DFT results

V2Ru3Si (P-3m1, No. 164), double counting: fixed, bands: r2scan, kelvin: 600 by r2SCAN+DMFT at 600 K with a fixed double counting → percentage of magnetic-ion-derived states at the poorer edge of the DMFT gap Eg, reported as 0 if Eg is zero or set by a wide band 0.00 %
KSc3In3(NO2)F20 (P-1) by r2SCAN → theoretical density 3.40 g/cc, atomization energy per atom 4.70 eV/atom
Mg3Ru2In5 (P2_1, No. 4) by r2SCAN → magnetization M 0.0 μ_B/atom
CaCoCrWSe6 (P-1) by r2SCAN → formation enthalpy -0.8 eV/atom
tetragonal ZrO2, non-spin-polarized by r2SCAN → formation enthalpy -3.7 eV/atom [observed: ZrO2 (monoclinic, P21/c): formation enthalpy = -3.7824 eV/atom (298 K)]
Th7Hf3O20 (P1, No. 1), (211)-oriented surface by r2SCAN → surface energy 1.1 J m-2
Ra2ThO4 (Pbam) by HSE06 → modulus of elasticity (HSE06) 95 GPa, G 36 GPa, volumetric elastic modulus 88 GPa, lowest shear modulus over all planes and directions 22.3 GPa, κ_min 0.6 W m⁻¹ K⁻¹
Sc2SnSe5 (C2/m, No. 12) by r2SCAN+rVV10 → theoretical density 5.03 g/cc, E_hull (compound itself excluded from the hull) 13 meV per atom, atomization energy per atom 4.56 eV/atom
CuVO3 (R3c, No. 161) by r2SCAN+U → magnetization M 0.0 μ_B/atom
Hf3P4 (Cmmm, No. 65) by r2SCAN+rVV10 → average volume per atom 20 Å^3/atom
InThMo2N5 (R3) by r2SCAN+rVV10 → magnetization M 0.0 μ_B/atom
ZrB8 (Cm) by r2SCAN → computed energy gap 0.0 eV
CsCl-type HfN, (211)-oriented surface by r2SCAN (remark: perhaps lowered by a distortion) → surface energy 0.1 J m-2
K4(S2)(CO3) (P-6m2, No. 187) by r2SCAN → magnetization M 0.0 μ_B/atom
NiCr2ZrO6 (P2/c, No. 13) by r2SCAN+U → theoretical density 5.77 g/cc, E_hull (compound itself excluded from the hull) 45 meV per atom
GeSi2N4 (P63/m) by r2SCAN → average volume per atom 11 Å^3/atom
B2O3 (P3_2, No. 145) by r2SCANh → computed energy gap 10.2 eV [observed: B2O3 (phase not stated): band gap = 9.0 eV]
CrHfTiO7 (P-3) by r2SCAN+rVV10 → computed energy gap 3.0 eV
K3RuO3 (P42/mnm) by HSE06 → computed energy gap 3.1 eV
FeInO3 (R3m, No. 160) by HSE06 → formation enthalpy -1.7 eV/atom
Cs2ZnPb (Cmcm, No. 63) by r2SCAN → magnetization M 0.0 μ_B/atom
andalusite (Al2SiO5) by r2SCAN → bulk modulus B0 159 GPa [observed: bulk modulus = 162 GPa (andalusite, 298 K, adiabatic, isotropic average)]
BaV2Sb2 (P-1) by r2SCAN (remark: the magnetic order is undecided) → magnetization M 0.0 μ_B/atom
Y5B (Pmc2_1, No. 26) by r2SCAN → average volume per atom 29 Å^3/atom
trigonal V6C5 by r2SCAN → theoretical density 5.69 g/cc, E_hull (compound itself excluded from the hull) -25 meV per atom, atomization energy per atom 6.67 eV/atom, electronic DOS g(EF) 0.51 per eV per atom
Cu2Ni5O8 (I4/m, No. 87) by r2SCAN+U → formation enthalpy -1.0 eV/atom
CoNb3S6 (P6_322, No. 182) by r2SCAN+rVV10 → average volume per atom 17 Å^3/atom
Ag2CuSO3F4 (P1), (101) surface by r2SCAN → surface energy 0.3 J m-2
Au2CmBr5 (I4/m) by r2SCAN+rVV10 → theoretical density 6.93 g/cc, E_hull (compound itself excluded from the hull) 106 meV per atom, atomization energy per atom 3.38 eV/atom
Cu2AlCrO4 (P-3m1) by r2SCAN+U → twist rate of the spin spiral 828 ° per nm
Fe3N3H2 (Cm), double counting: fixed, bands: pbesol, kelvin: 600 by PBEsol+DMFT at 600 K with a fixed double counting → percentage of magnetic-ion-derived states at the poorer edge of the DMFT gap Eg, reported as 0 if Eg is zero or set by a wide band 0.00 %, mean persistent Fe moment (DMFT) 2.67 Bohr magnetons
Ti2NiGe2 (P2_1/m, No. 11) by r2SCAN → average volume per atom 15 Å^3/atom